Calculations on P at the Se position (P_Se) (site 4 of 4) in TiMoSe2Te2 (P3m1, No. 156) (substitution level 1/12) with r²SCAN+rVV10 yield a unit-cell edge length a of 3.522 Å, a c-axis lattice parameter of 26.75 Å, an average bond length at the dopant site (3 nearest neighbors) of 2.413 Å and a relative change in volume per atom of -0.263 %. Calculations on Ba2Au2Sn (010) (Immm, No. 71) (t_film = 9.6 Å) with BEEF-vdW yield a WF of 3.49 eV. With PBEsol, we obtain for a neutral Nb vacancy in Mg4NbPd5 (P4/mmm) (40-atom cell) a near-Fermi-level density of states (DOS, window half-width ≈ 0.4 eV) of 0.386 states/eV per atom. With PBEsol, we obtain for Li substituting for Cu (site 1 of 2) in Ba2YCu4O8 (Cmmm) (25% Li) a near-Fermi-level density of states (DOS, window half-width ≈ 0.4 eV) of 0.621 states/eV per atom. With PBEsol, we obtain for neutral Sn on the Ag site (Sn_Ag) in Pd9Ag2Sn (P4/mmm, No. 123) (vs. pure elements, 24 atoms/cell) a ΔE_f of -1.98 eV. Calculations on Nb at the Ta position (Nb_Ta) in LaTa4O12 (Im-3m, No. 229) (substitution level 1/8) with vdW-DF-C09 yield a near-Fermi-level density of states (DOS, window half-width ≈ 0.4 eV) of 0.366 states/eV per atom. With PBEsol, we obtain for the (10-11) surface of Fe7Pt6 (R-3m) (8.1 Å film) a net magnetization of 1.69 Bohr magnetons per atom. Calculations on a neutral Zn vacancy (V_Zn) (next to 4 Se) in ordered Cd0.2Zn0.8S0.2Se0.8 (I-4m2, No. 119) (vs. pure elements, 30 atoms/cell) with PET-OMat-S (machine-learned potential) yield a ΔE_f of 3.06 eV. Calculations on neutral Mo on the W site (Mo_W) (next to 6 Nb and 2 W) in Nb3W3Mo2 (R-3m, No. 166) (vs. pure elements, 32 atoms/cell) with MS0 (remark: doubtful: it includes the strain energy of another functional's geometry) yield a ΔE_f of -0.12 eV. With WC, we obtain for Ba2SrB2O6 (C2/m, No. 12) (remark: doubtful) a reciprocal of the direction-averaged inverse hole effective mass of 1.679 m₀. Calculations on neutral interstitial Tl (Tl_i) in HgTl2F2 (I4/mmm, No. 139) (vs. pure elements, 25 atoms/cell) with r²SCAN yield a ΔE_f of 1.25 eV. Calculations on Fe at the Mg position (Fe_Mg) (4-fold site) in Mg2Mo3O8 (P63mc, No. 186) (substitution level 1/4) with AM05 (remark: doubtful: this method may have relaxed the cell to another structure than the given one) yield a highest spin magnetic moment among all atomic sites of 3.567 μB.